{"compound": "AlInGa2N2As2", "space_group": "Pm", "system": "+4.5% biaxial (001) strain at constant perpendicular cell length", "method": "DFT-PBEsol", "lowest optical phonon frequency at Γ (imaginary shown as negative) [cm-1]": 78.27}
{"compound": "Mn4Fe2GeSi", "space_group": "P-4m2", "system": "at a pressure of 4 GPa", "method": "DFT-PBEsol", "remark": "doubtful", "lowest optical phonon frequency at Γ (imaginary shown as negative) [cm-1]": 159.3}
{"compound": "CuBC4N4", "space_group": "P-43m", "system": "+2.4% biaxial (111) strain at constant perpendicular cell length", "method": "DFT-r2SCAN", "lowest optical phonon frequency at Γ (imaginary shown as negative) [cm-1]": 104.1, "relative permittivity ε_r (electronic contribution, averaged over directions)": 3.006, "directionally averaged long-wavelength refractive index": 1.734, "n_e − n_o": -0.011}
{"compound": "AuBiTe2", "space_group": "R-3m", "system": "in the unit cell of InBiTe2", "method": "GAM", "lowest optical phonon frequency at Γ (imaginary shown as negative) [cm-1]": -68.45}
{"compound": "Rb2PdSe2", "space_group": "Immm", "system": "in the unit cell of Cs2PdSe2", "method": "DFT-r2SCAN", "lowest optical phonon frequency at Γ (imaginary shown as negative) [cm-1]": 41.60, "relative permittivity ε_r (electronic contribution, averaged over directions)": 5.530, "directionally averaged long-wavelength refractive index": 2.352}
{"compound": "ScAsS3", "space_group": "R3c", "method": "PET-OMat-S (machine-learned potential)", "lowest optical phonon frequency at Γ (imaginary shown as negative) [cm-1]": 70.57}
{"compound": "MgPt2In", "space_group": "I4/mmm", "method": "DFT-r2SCAN", "lowest optical phonon frequency at Γ (imaginary shown as negative) [cm-1]": 79.56}
{"compound": "In6PSb5", "space_group": "C222", "system": "at a pressure of 2 GPa", "method": "DFT-r2SCAN", "lowest optical phonon frequency at Γ (imaginary shown as negative) [cm-1]": 36.93}
{"compound": "Sn3S4Se2", "space_group": "C2/m", "system": "uniaxial strain ε = -4.5% along [010]", "method": "PET-MAD-S 1.6+D3(BJ) (machine-learned potential)", "lowest optical phonon frequency at Γ (imaginary shown as negative) [cm-1]": 55.21}
{"compound": "MnCoNiSn", "space_group": "F-43m", "system": "in the unit cell of MnCoNiAl", "method": "DFT-HSE06", "lowest optical phonon frequency at Γ (imaginary shown as negative) [cm-1]": 244.8}
{"compound": "InGa2BP4", "space_group": "R3m", "system": "+1% biaxial (0001) strain at constant perpendicular cell length", "method": "DFT-r2SCAN", "lowest optical phonon frequency at Γ (imaginary shown as negative) [cm-1]": 55.45}
{"compound": "Pd2PtAu", "space_group": "P4/mmm", "system": "in the unit cell of Pd2CoAu", "method": "EAM (force field)", "lowest optical phonon frequency at Γ (imaginary shown as negative) [cm-1]": 81.30}